Relaxed structures from a DFT study of W at the coincidence interface of Cu(111) with C-terminated 3C-SiC(-1-1-1)

They can include metastable forms and reference structures, such as a clean host or a free molecule. Learned potentials proposed many of the starting structures, and made any amorphous part.

A periodic cell (C36Cu90Si36W), relaxed in r2SCAN with the first 31 atoms held:
163
Lattice="8.8487 2.1895 0 -6.3205 6.5684 0 0 0 24.6943" pbc="T T T"
C 0.001 0.001 20.831
C 5.888 1.471 20.833
C -2.095 2.19 20.832
C 0.859 2.926 20.833
C 3.794 3.65 20.831
C -1.263 5.11 20.837
C 1.683 5.849 20.832
C 4.634 6.554 20.833
C -3.376 7.291 20.832
Si -0.4 1.711 21.481
Si 2.542 2.426 21.503
Si 5.48 3.178 21.503
Si -2.523 3.886 21.495
Si 0.427 4.63 21.495
Si 3.36 5.346 21.503
Si -4.638 6.063 21.481
Si -1.692 6.813 21.495
Si 1.25 7.556 21.481
Cu 0.001 0.001 23.526
Cu -1.202 2.199 23.702
Cu 1.297 2.203 23.661
Cu 3.759 2.185 23.695
Cu 6.296 2.212 23.661
Cu 2.542 4.413 23.695
Cu 5.08 4.353 23.695
Cu -3.814 6.512 23.702
Cu 3.789 6.536 23.661
Cu 1.228 6.618 23.702
Cu -2.509 4.327 23.794
Cu 0.038 4.422 23.794
Cu -1.317 6.581 23.794
Cu 0.018 1.455 1.043
Cu -5.066 5.83 1.043
Cu 1.265 8.046 1.043
Cu 2.542 1.45 1.09
Cu 5.062 1.483 1.107
Cu -1.248 3.645 1.117
Cu 1.284 3.638 1.107
Cu 3.795 3.651 1.105
Cu 6.328 3.666 1.09
Cu -2.536 5.832 1.117
Cu 2.516 5.836 1.09
Cu 5.04 5.831 1.108
Cu 0.001 5.854 1.117
Cu 1.266 0.729 3.121
Cu 0.016 2.909 3.149
Cu 7.597 2.916 3.12
Cu 0.013 7.312 3.149
Cu 2.538 7.306 3.12
Cu -2.526 2.922 3.158
Cu 2.546 2.912 3.162
Cu 5.068 2.935 3.162
Cu -3.796 5.109 3.15
Cu -1.255 5.11 3.155
Cu 1.274 5.105 3.157
Cu 3.787 5.107 3.163
Cu -2.516 7.305 3.157
Cu -1.256 2.175 5.189
Cu 1.278 2.187 5.212
Cu 3.813 2.192 5.227
Cu 6.336 2.193 5.21
Cu -2.521 4.382 5.2
Cu 0.014 4.372 5.2
Cu 2.539 4.373 5.228
Cu 5.064 4.385 5.227
Cu -6.307 6.57 5.194
Cu -3.789 6.582 5.189
Cu -1.245 6.572 5.199
Cu 1.293 6.572 5.189
Cu 3.802 6.571 5.212
Cu -1.261 3.626 7.244
Cu 0.043 5.839 7.243
Cu -2.527 5.861 7.243
Cu 0.007 1.452 7.256
Cu 2.543 1.473 7.276
Cu 5.084 1.456 7.282
Cu 1.272 3.641 7.283
Cu 3.808 3.649 7.3
Cu 6.325 3.643 7.277
Cu 2.555 5.833 7.276
Cu 5.069 5.85 7.284
Cu -5.044 5.851 7.256
Cu 1.292 8.026 7.256
Cu 1.281 0.731 9.332
Cu 0.011 2.882 9.345
Cu 7.601 2.921 9.331
Cu -3.804 5.136 9.345
W -1.246 5.111 9.329
Cu 0.054 7.314 9.344
Cu 2.547 7.299 9.331
Cu -2.547 2.899 9.363
Cu 2.542 2.929 9.368
Cu 5.067 2.914 9.369
Cu 1.32 5.09 9.361
Cu 3.819 5.107 9.369
Cu -2.512 7.343 9.361
Cu 6.339 2.106 11.394
Cu -1.368 2.166 11.388
Cu 1.204 2.229 11.395
Cu 1.364 6.475 11.386
Cu -6.306 6.568 11.354
Cu 3.885 6.616 11.392
Cu -3.736 6.689 11.387
Cu 3.787 2.22 11.492
Cu -0.023 4.309 11.465
Cu 2.582 4.386 11.491
Cu 5.065 4.351 11.493
Cu -2.545 4.456 11.465
Cu -1.164 6.569 11.464
C 0.002 0.003 13.336
C 2.954 0.751 13.293
C 0.827 2.936 13.282
C 3.795 3.651 13.251
C -4.189 4.39 13.284
C 6.727 4.374 13.291
C -1.261 5.111 13.258
C 1.704 5.83 13.293
C -0.422 8.007 13.282
Si -0.428 1.705 13.884
Si 2.514 2.445 13.88
Si 5.479 3.145 13.879
Si -2.525 3.881 13.904
Si 0.435 4.632 13.905
Si 3.39 5.363 13.88
Si -4.629 6.092 13.883
Si -1.695 6.82 13.903
Si 1.272 7.536 13.883
C -0.423 1.709 15.795
C 2.528 2.442 15.787
C 5.476 3.159 15.787
C -2.52 3.897 15.8
C 0.419 4.628 15.8
C 3.38 5.353 15.787
C -4.628 6.086 15.796
C -1.684 6.808 15.799
C 1.265 7.539 15.796
Si 1.264 1.22 16.411
Si 4.211 1.948 16.414
Si 7.166 2.675 16.411
Si -0.838 3.407 16.425
Si 2.111 4.142 16.414
Si 5.061 4.864 16.414
Si -2.95 5.597 16.424
Si 0.002 6.33 16.424
Si 2.954 7.059 16.411
C 1.266 1.219 18.309
C 4.21 1.946 18.311
C 7.164 2.677 18.309
C -0.836 3.409 18.317
C 2.11 4.143 18.311
C 5.062 4.863 18.311
C -2.948 5.592 18.317
C -0.002 6.33 18.317
C 2.952 7.056 18.309
Si 0.002 0.001 18.927
Si 5.897 1.466 18.937
Si -2.098 2.191 18.938
Si 0.851 2.922 18.938
Si 3.794 3.651 18.936
Si -1.262 5.111 18.946
Si 1.684 5.846 18.938
Si 4.635 6.564 18.937
Si -3.373 7.294 18.938

A periodic cell (C36Cu90Si36W), relaxed in r2SCAN with the first 31 atoms held:
163
Lattice="8.8487 2.1895 0 -6.3205 6.5684 0 0 0 24.6943" pbc="T T T"
C 0.001 0.001 20.831
C 5.888 1.471 20.833
C -2.095 2.19 20.832
C 0.859 2.926 20.833
C 3.794 3.65 20.831
C -1.263 5.11 20.837
C 1.683 5.849 20.832
C 4.634 6.554 20.833
C -3.376 7.291 20.832
Si -0.4 1.711 21.481
Si 2.542 2.426 21.503
Si 5.48 3.178 21.503
Si -2.523 3.886 21.495
Si 0.427 4.63 21.495
Si 3.36 5.346 21.503
Si -4.638 6.063 21.481
Si -1.692 6.813 21.495
Si 1.25 7.556 21.481
Cu 0.001 0.001 23.526
Cu -1.202 2.199 23.702
Cu 1.297 2.203 23.661
Cu 3.759 2.185 23.695
Cu 6.296 2.212 23.661
Cu 2.542 4.413 23.695
Cu 5.08 4.353 23.695
Cu -3.814 6.512 23.702
Cu 3.789 6.536 23.661
Cu 1.228 6.618 23.702
Cu -2.509 4.327 23.794
Cu 0.038 4.422 23.794
Cu -1.317 6.581 23.794
Cu 0.017 1.471 1.044
Cu -5.075 5.844 1.048
Cu 1.26 8.063 1.05
Cu 2.535 1.466 1.084
Cu 5.057 1.5 1.103
Cu -1.255 3.667 1.114
Cu 1.279 3.655 1.11
Cu 3.791 3.668 1.105
Cu 6.324 3.68 1.082
Cu -2.541 5.844 1.116
Cu 5.034 5.847 1.111
Cu -0.007 5.869 1.116
Cu 2.509 5.852 1.086
Cu 1.263 0.755 3.124
Cu -0.001 2.946 3.141
Cu 7.596 2.956 3.118
Cu -3.81 5.135 3.15
Cu -2.525 7.331 3.147
Cu 0.005 7.341 3.147
Cu 2.518 7.33 3.132
Cu -2.535 2.947 3.154
Cu 2.533 2.943 3.154
Cu 5.06 2.963 3.153
Cu -1.269 5.139 3.163
Cu 1.26 5.136 3.159
Cu 3.775 5.14 3.163
Cu 0.003 0.046 5.198
Cu -1.266 2.233 5.205
Cu 1.254 2.237 5.188
Cu 3.798 2.237 5.198
Cu 6.337 2.247 5.186
Cu -2.542 4.414 5.199
Cu -0.009 4.421 5.215
Cu 2.517 4.416 5.223
Cu 5.044 4.426 5.22
Cu -3.795 6.613 5.19
Cu -1.26 6.614 5.197
Cu 1.264 6.613 5.213
Cu 3.781 6.612 5.218
Cu 2.511 1.534 7.232
Cu 5.09 1.53 7.235
Cu -2.533 5.884 7.246
Cu -0.01 1.521 7.26
Cu -1.288 3.703 7.272
Cu 1.24 3.708 7.276
Cu 3.783 3.701 7.283
Cu 6.318 3.717 7.265
Cu -5.057 5.903 7.267
Cu -0.005 5.891 7.277
Cu 2.519 5.885 7.286
Cu 5.036 5.893 7.285
Cu 1.279 8.088 7.259
Cu 1.228 0.804 9.345
Cu -0.049 2.97 9.337
Cu 2.477 3.023 9.35
Cu 5.069 3.046 9.348
Cu 7.563 2.984 9.331
W -2.521 7.408 9.322
Cu 0.051 7.37 9.337
Cu 2.545 7.354 9.336
Cu -2.558 3.02 9.356
Cu -3.795 5.184 9.354
Cu -1.25 5.166 9.354
Cu 1.247 5.164 9.362
Cu 3.772 5.175 9.37
Cu -0.019 0.058 11.358
Cu -1.381 2.217 11.384
Cu 6.283 2.151 11.393
Cu 1.162 2.327 11.384
Cu 3.752 2.358 11.444
Cu -0.069 4.417 11.44
Cu -2.533 4.523 11.447
Cu 1.335 6.572 11.398
Cu 3.886 6.678 11.401
Cu -3.79 6.769 11.427
Cu 2.521 4.489 11.491
Cu 5.054 4.453 11.497
Cu -1.223 6.608 11.452
C 3.801 3.633 13.238
C -1.253 5.098 13.239
C 0.835 2.91 13.296
C -4.192 4.374 13.292
C 6.733 4.362 13.289
C 1.7 5.809 13.283
C -3.356 7.294 13.326
C -0.406 7.996 13.286
C 2.541 8.74 13.336
Si -0.421 1.685 13.88
Si 2.526 2.433 13.884
Si 5.483 3.133 13.878
Si -2.514 3.879 13.894
Si 0.427 4.611 13.897
Si 3.392 5.34 13.876
Si -4.629 6.068 13.902
Si -1.672 6.795 13.905
Si 1.279 7.521 13.886
C -0.422 1.695 15.794
C 2.533 2.429 15.79
C 5.48 3.149 15.786
C -2.518 3.886 15.794
C 0.423 4.615 15.796
C 3.382 5.34 15.784
C -4.623 6.074 15.806
C -1.677 6.799 15.801
C 1.272 7.524 15.796
Si 1.267 1.21 16.413
Si 4.216 1.938 16.415
Si 7.168 2.663 16.411
Si -0.837 3.396 16.421
Si 2.113 4.13 16.414
Si 5.066 4.854 16.411
Si -2.943 5.585 16.425
Si 0.008 6.316 16.425
Si 2.958 7.045 16.414
C 1.268 1.213 18.31
C 4.213 1.94 18.312
C 7.166 2.67 18.309
C -0.834 3.402 18.316
C 2.112 4.136 18.311
C 5.064 4.857 18.309
C -2.945 5.586 18.318
C 0.001 6.323 18.318
C 2.955 7.049 18.311
Si 5.899 1.46 18.938
Si -2.097 2.185 18.936
Si 0.852 2.916 18.938
Si 3.796 3.645 18.937
Si -1.26 5.104 18.946
Si 1.687 5.839 18.938
Si -6.317 6.564 18.928
Si 4.637 6.558 18.938
Si -3.37 7.289 18.938

A slab (C36Cu91Si36W, net moment 4.9 μB), relaxed in r2SCAN with the first 31 atoms held:
164
Lattice="8.8487 2.1895 0 -6.3205 6.5684 0 0 0 35.66" pbc="T T F"
C 0.001 0 13.914
C 5.888 1.47 13.917
C -2.095 2.189 13.915
C 0.859 2.925 13.917
C 3.794 3.649 13.915
C -1.263 5.109 13.92
C 1.683 5.848 13.915
C 4.634 6.553 13.917
C -3.376 7.29 13.915
Si -0.4 1.71 14.564
Si 2.542 2.425 14.586
Si 5.479 3.177 14.586
Si -2.523 3.885 14.578
Si 0.427 4.629 14.578
Si 3.36 5.345 14.586
Si -4.638 6.062 14.564
Si -1.692 6.812 14.578
Si 1.25 7.555 14.564
Cu 0.001 0 16.609
Cu 1.297 2.202 16.744
Cu 6.296 2.211 16.744
Cu 3.789 6.535 16.744
Cu -1.202 2.198 16.786
Cu 3.759 2.184 16.779
Cu 2.542 4.412 16.779
Cu 5.08 4.352 16.779
Cu -3.814 6.511 16.786
Cu 1.227 6.617 16.786
Cu -2.509 4.326 16.877
Cu 0.038 4.421 16.877
Cu -1.317 6.58 16.877
W -2.956 5.629 5.38
C -4.162 4.409 6.313
C -1.32 5.112 6.313
C -3.357 7.249 6.33
C -0.417 8.021 6.333
C 2.53 8.751 6.332
C 0.832 2.908 6.478
C 3.81 3.644 6.478
C 6.75 4.352 6.529
C 1.683 5.856 6.475
Si -0.4 1.631 6.903
Si 2.53 2.432 6.917
Si 5.495 3.089 6.904
Si 0.419 4.627 6.906
Si 3.376 5.357 6.905
Si 1.251 7.6 6.851
Si -2.505 3.805 7.094
Si -4.798 6.118 7.056
Si -1.555 6.92 7.057
C 2.533 2.419 8.843
C 0.407 4.628 8.838
C 3.386 5.364 8.837
C -0.421 1.707 8.869
C 5.478 3.165 8.87
C -2.528 3.9 8.928
C -4.622 6.077 8.904
C -1.692 6.802 8.905
C 1.267 7.537 8.852
Si 1.257 1.225 9.503
Si 4.218 1.958 9.504
Si 7.167 2.668 9.483
Si -0.823 3.396 9.51
Si 2.108 4.139 9.457
Si 5.05 4.848 9.509
Si -2.95 5.6 9.541
Si 0.02 6.334 9.499
Si 2.93 7.052 9.497
C 1.267 1.218 11.391
C 4.209 1.946 11.393
C 7.165 2.676 11.386
C -0.834 3.409 11.396
C 2.11 4.14 11.364
C 5.057 4.864 11.396
C -2.949 5.592 11.412
C -0.001 6.326 11.392
C 2.952 7.052 11.389
Si 5.9 1.465 12.022
Si -2.099 2.188 12.023
Si 8.848 2.189 12.015
Si 0.853 2.923 12.022
Si 3.79 3.65 12.023
Si -1.259 5.109 12.035
Si 1.684 5.841 12.021
Si 4.631 6.562 12.03
Si -3.372 7.296 12.03
Cu 0.017 1.45 18.833
Cu -5.071 5.825 18.832
Cu 1.262 8.044 18.833
Cu 2.539 1.444 18.871
Cu 5.059 1.478 18.89
Cu -1.25 3.643 18.9
Cu 1.282 3.634 18.89
Cu 3.793 3.646 18.888
Cu 6.326 3.661 18.87
Cu -2.536 5.825 18.9
Cu -0.004 5.849 18.901
Cu 2.513 5.834 18.871
Cu 5.037 5.827 18.889
Cu 1.261 0.718 20.917
Cu -2.533 2.916 20.945
Cu 0.007 2.904 20.938
Cu 2.534 2.904 20.945
Cu 5.059 2.923 20.946
Cu 7.588 2.917 20.918
Cu -3.807 5.1 20.937
Cu 1.262 5.099 20.946
Cu 3.78 5.1 20.945
Cu -2.527 7.292 20.945
Cu 0.002 7.303 20.94
Cu 2.52 7.296 20.918
Cu -1.266 5.102 20.953
Cu -1.269 2.178 22.997
Cu 1.26 2.172 22.998
Cu 3.792 2.177 23.006
Cu 6.319 2.183 22.999
Cu -2.539 4.37 23.002
Cu -0.006 4.364 23.002
Cu 2.519 4.363 23.006
Cu 5.048 4.372 23.005
Cu -3.801 6.557 22.997
Cu -1.267 6.56 23.002
Cu 1.258 6.559 22.997
Cu 3.779 6.557 22.998
Cu 2.522 8.746 22.993
Cu -0.009 1.446 25.064
Cu 2.52 1.447 25.066
Cu 5.051 1.448 25.066
Cu -1.275 3.636 25.065
Cu 1.252 3.634 25.066
Cu 3.782 3.637 25.067
Cu 6.311 3.638 25.064
Cu -5.066 5.826 25.063
Cu -2.538 5.828 25.066
Cu -0.009 5.825 25.065
Cu 2.517 5.825 25.065
Cu 5.045 5.829 25.065
Cu 1.256 8.016 25.064
Cu 1.252 0.71 27.121
Cu -2.543 2.901 27.122
Cu -0.015 2.898 27.123
Cu 2.514 2.9 27.122
Cu 5.043 2.9 27.122
Cu 7.571 2.9 27.121
Cu -3.804 5.091 27.123
Cu -1.276 5.089 27.123
Cu 1.251 5.088 27.123
Cu 3.779 5.091 27.122
Cu -2.539 7.28 27.123
Cu -0.011 7.278 27.123
Cu 2.515 7.279 27.121
Cu -1.279 2.168 29.164
Cu 1.25 2.169 29.164
Cu 3.778 2.168 29.164
Cu 6.307 2.167 29.163
Cu -2.541 4.358 29.165
Cu -0.013 4.357 29.166
Cu 2.515 4.358 29.165
Cu 5.042 4.357 29.164
Cu -3.805 6.548 29.164
Cu -1.276 6.546 29.166
Cu 1.252 6.546 29.165
Cu 3.78 6.548 29.164
Cu 2.515 8.737 29.163

A slab (C36Cu90Si36W, net moment 8.8 μB), relaxed in r2SCAN with the first 31 atoms held:
163
Lattice="8.8487 2.1895 0 -6.3205 6.5684 0 0 0 35.66" pbc="T T F"
C 0.001 0 13.914
C 5.888 1.47 13.917
C -2.095 2.189 13.915
C 0.859 2.925 13.917
C 3.794 3.649 13.915
C -1.263 5.109 13.92
C 1.683 5.848 13.915
C 4.634 6.553 13.917
C -3.376 7.29 13.915
Si -0.4 1.71 14.564
Si 2.542 2.425 14.586
Si 5.479 3.177 14.586
Si -2.523 3.885 14.578
Si 0.427 4.629 14.578
Si 3.36 5.345 14.586
Si -4.638 6.062 14.564
Si -1.692 6.812 14.578
Si 1.25 7.555 14.564
Cu 0.001 0 16.609
Cu 1.297 2.202 16.744
Cu 6.296 2.211 16.744
Cu 3.789 6.535 16.744
Cu -1.202 2.198 16.786
Cu 3.759 2.184 16.779
Cu 2.542 4.412 16.779
Cu 5.08 4.352 16.779
Cu -3.814 6.511 16.786
Cu 1.227 6.617 16.786
Cu -2.509 4.326 16.877
Cu 0.038 4.421 16.877
Cu -1.317 6.58 16.877
C 0.001 0 6.499
C 2.951 0.73 6.499
C -2.106 2.189 6.499
C 0.844 2.919 6.5
C 3.794 3.649 6.499
C -4.212 4.379 6.5
C -1.263 5.109 6.5
C 1.687 5.838 6.5
C -0.42 8.027 6.5
Si -0.42 1.703 6.935
Si 2.529 2.433 6.935
Si 5.479 3.162 6.936
Si -2.526 3.892 6.936
Si 0.423 4.622 6.936
Si 3.373 5.352 6.935
Si -4.633 6.082 6.935
Si -1.685 6.811 6.936
Si 1.265 7.541 6.935
C -0.42 1.703 8.879
C 2.529 2.434 8.88
C 5.479 3.161 8.88
C -2.526 3.891 8.88
C 0.423 4.623 8.881
C 3.373 5.352 8.88
C -4.633 6.082 8.879
C -1.685 6.811 8.881
C 1.265 7.541 8.879
Si 1.265 1.216 9.494
Si 4.213 1.945 9.496
Si 7.165 2.676 9.494
Si -0.84 3.406 9.497
Si 2.108 4.137 9.496
Si 5.059 4.864 9.496
Si -2.949 5.593 9.497
Si 0 6.326 9.497
Si 2.951 7.055 9.494
C 1.266 1.216 11.39
C 4.211 1.945 11.392
C 7.165 2.676 11.39
C -0.837 3.407 11.393
C 2.109 4.139 11.392
C 5.06 4.863 11.392
C -2.949 5.591 11.393
C -0.001 6.329 11.393
C 2.951 7.055 11.39
Si 0.002 0 12.015
Si 5.897 1.464 12.022
Si -2.1 2.19 12.022
Si 0.85 2.92 12.023
Si 3.794 3.649 12.023
Si -1.262 5.109 12.028
Si 1.684 5.843 12.022
Si 4.634 6.563 12.022
Si -3.372 7.293 12.022
Cu 0.017 1.45 18.832
Cu -5.073 5.827 18.829
Cu 1.262 8.045 18.835
Cu 2.539 1.444 18.872
Cu 5.059 1.479 18.888
Cu -1.251 3.644 18.899
Cu 1.282 3.634 18.89
Cu 3.792 3.646 18.891
Cu 6.326 3.661 18.87
Cu -2.536 5.825 18.902
Cu -0.005 5.849 18.9
Cu 2.513 5.833 18.867
Cu 5.04 5.828 18.886
Cu 1.261 0.718 20.916
Cu -2.533 2.915 20.944
Cu 0.006 2.903 20.936
Cu 2.534 2.904 20.946
Cu 5.056 2.921 20.948
Cu 7.587 2.916 20.919
Cu -3.811 5.103 20.932
Cu 1.26 5.098 20.945
Cu 3.783 5.103 20.94
Cu -2.524 7.291 20.947
Cu 0.001 7.305 20.942
Cu 2.518 7.29 20.913
Cu -1.266 5.102 20.954
Cu -1.269 2.179 22.997
Cu 1.258 2.172 22.999
Cu 3.791 2.178 23.01
Cu 6.319 2.185 23.003
Cu -2.544 4.374 22.994
Cu -0.007 4.363 23.003
Cu 2.524 4.364 22.999
Cu 5.05 4.373 23.004
Cu -3.803 6.56 22.995
Cu -1.267 6.559 23.007
Cu 1.257 6.555 22.996
Cu 3.777 6.558 22.995
Cu 2.52 8.741 22.984
Cu -0.014 1.439 25.068
Cu 2.52 1.448 25.069
Cu 5.051 1.448 25.072
Cu -1.282 3.643 25.07
Cu 1.261 3.634 25.071
Cu 3.792 3.638 25.066
Cu 6.311 3.639 25.068
Cu -5.068 5.825 25.055
Cu -2.542 5.836 25.064
Cu -0.008 5.824 25.07
Cu 2.519 5.826 25.057
Cu 5.043 5.833 25.057
Cu 1.251 8.008 25.063
Cu 1.283 0.694 27.138
Cu -2.577 2.889 27.14
Cu 2.552 2.912 27.146
Cu 5.055 2.898 27.131
Cu 7.56 2.87 27.143
Cu -3.801 5.087 27.117
Cu -1.298 5.12 27.146
Cu 1.257 5.129 27.142
Cu 3.771 5.098 27.118
Cu -2.538 7.295 27.131
Cu -0.019 7.276 27.132
Cu 2.525 7.29 27.116
W -0.014 2.903 27.244
Cu 3.798 2.167 29.194
Cu 6.295 2.163 29.194
Cu -2.548 4.367 29.182
Cu 2.525 4.368 29.183
Cu 5.025 4.356 29.178
Cu -3.787 6.541 29.176
Cu -1.276 6.569 29.195
Cu 1.258 6.574 29.178
Cu 3.782 6.555 29.161
Cu 2.519 8.734 29.178
Cu -1.303 2.161 29.287
Cu 1.276 2.158 29.286
Cu -0.008 4.394 29.285

A slab (C36Cu90Si36W, net moment 4.9 μB), relaxed in r2SCAN with the first 31 atoms held:
163
Lattice="8.8487 2.1895 0 -6.3205 6.5684 0 0 0 35.66" pbc="T T F"
C 0.001 0 13.914
C 5.888 1.47 13.917
C -2.095 2.189 13.915
C 0.859 2.925 13.917
C 3.794 3.649 13.915
C -1.263 5.109 13.92
C 1.683 5.848 13.915
C 4.634 6.553 13.917
C -3.376 7.29 13.915
Si -0.4 1.71 14.564
Si 2.542 2.425 14.586
Si 5.479 3.177 14.586
Si -2.523 3.885 14.578
Si 0.427 4.629 14.578
Si 3.36 5.345 14.586
Si -4.638 6.062 14.564
Si -1.692 6.812 14.578
Si 1.25 7.555 14.564
Cu 0.001 0 16.609
Cu 1.297 2.202 16.744
Cu 6.296 2.211 16.744
Cu 3.789 6.535 16.744
Cu -1.202 2.198 16.786
Cu 3.759 2.184 16.779
Cu 2.542 4.412 16.779
Cu 5.08 4.352 16.779
Cu -3.814 6.511 16.786
Cu 1.227 6.617 16.786
Cu -2.509 4.326 16.877
Cu 0.038 4.421 16.877
Cu -1.317 6.58 16.877
W 4.207 1.98 5.38
C 3 0.761 6.312
C 5.843 1.463 6.313
C 0.844 2.914 6.332
C 3.806 3.601 6.33
C 6.746 4.373 6.332
C -0.003 0.017 6.474
C -4.196 4.374 6.478
C -1.256 5.083 6.53
C 1.675 5.827 6.478
Si -0.434 1.762 6.851
Si -2.51 3.819 6.904
Si 0.443 4.551 6.904
Si 3.373 5.351 6.917
Si -4.631 6.088 6.905
Si 1.261 7.546 6.905
Si 2.365 2.47 7.056
Si 5.608 3.272 7.056
Si -1.663 6.726 7.094
C 3.377 5.338 8.843
C -4.621 6.094 8.836
C 1.249 7.546 8.837
C -0.419 1.699 8.852
C 2.54 2.429 8.904
C 5.471 3.152 8.904
C -2.527 3.896 8.87
C 0.422 4.628 8.87
C -1.687 6.82 8.928
Si 1.244 1.214 9.497
Si 4.212 1.952 9.54
Si 7.185 2.684 9.497
Si -0.837 3.398 9.485
Si 2.1 4.147 9.504
Si 5.063 4.877 9.504
Si -2.958 5.578 9.51
Si 0.017 6.317 9.51
Si 2.951 7.058 9.455
C 1.266 1.213 11.389
C 4.211 1.946 11.411
C 7.166 2.674 11.389
C -0.837 3.407 11.388
C 2.111 4.141 11.393
C 5.058 4.864 11.393
C -2.953 5.592 11.396
C 0.001 6.331 11.396
C 2.951 7.056 11.362
Si 5.9 1.465 12.03
Si -2.097 2.191 12.022
Si 0.848 2.92 12.022
Si 3.793 3.652 12.031
Si -1.262 5.106 12.028
Si 1.687 5.846 12.022
Si -6.318 6.567 12.014
Si 4.631 6.564 12.023
Si -3.375 7.292 12.03
Cu 0.019 1.449 18.833
Cu -5.069 5.824 18.832
Cu 1.264 8.043 18.833
Cu 2.54 1.443 18.87
Cu 5.061 1.478 18.889
Cu -1.249 3.643 18.899
Cu 1.283 3.633 18.89
Cu 3.793 3.646 18.887
Cu 6.327 3.661 18.871
Cu -2.535 5.824 18.901
Cu -0.002 5.848 18.901
Cu 2.515 5.833 18.871
Cu 5.039 5.827 18.889
Cu 1.263 0.714 20.916
Cu -2.532 2.914 20.945
Cu 0.008 2.901 20.938
Cu 2.536 2.9 20.945
Cu 5.059 2.921 20.946
Cu 7.588 2.914 20.918
Cu -3.804 5.099 20.938
Cu 1.264 5.095 20.946
Cu 3.781 5.098 20.944
Cu -2.524 7.291 20.945
Cu 0.004 7.301 20.939
Cu 2.522 7.293 20.918
Cu -1.263 5.1 20.954
Cu -1.268 2.175 22.998
Cu 1.264 2.168 22.999
Cu 3.794 2.175 23.012
Cu 6.319 2.181 22.998
Cu -2.536 4.37 23.003
Cu -0.002 4.361 23.003
Cu 2.523 4.358 23.004
Cu 5.049 4.37 23.006
Cu -3.797 6.557 22.996
Cu -1.263 6.559 23.003
Cu 1.262 6.555 22.994
Cu 3.783 6.556 22.994
Cu 2.523 8.744 22.989
Cu -0.008 1.44 25.061
Cu 2.526 1.444 25.075
Cu 5.052 1.444 25.076
Cu -1.272 3.632 25.063
Cu 1.262 3.624 25.064
Cu 3.786 3.63 25.076
Cu 6.307 3.631 25.062
Cu -5.063 5.826 25.056
Cu -2.533 5.832 25.064
Cu -0.003 5.821 25.063
Cu 2.523 5.819 25.057
Cu 5.047 5.827 25.062
Cu 1.256 8.01 25.056
Cu 1.262 0.711 27.119
Cu -2.537 2.893 27.111
Cu -0.009 2.898 27.112
Cu 7.571 2.897 27.106
Cu -3.797 5.09 27.108
Cu -1.276 5.085 27.113
Cu 1.257 5.079 27.109
Cu 3.785 5.079 27.119
Cu -0.014 7.276 27.121
Cu 2.519 7.274 27.105
Cu 2.538 2.884 27.157
Cu 5.028 2.885 27.155
Cu -2.534 7.299 27.159
Cu 1.23 2.164 29.131
Cu 6.336 2.162 29.129
Cu 2.508 4.377 29.131
Cu 5.058 4.375 29.132
Cu -3.814 6.525 29.131
Cu -1.258 6.521 29.134
Cu -1.283 2.164 29.159
Cu -0.005 4.345 29.161
Cu -2.533 4.362 29.16
Cu 1.253 6.548 29.159
Cu 3.781 6.539 29.157
Cu 2.525 8.732 29.157
